We ran r2SCAN on V3Se4 in C2/m and found that its average V Bader charge is 1.33 e and its average Se Bader charge is -1.00 e.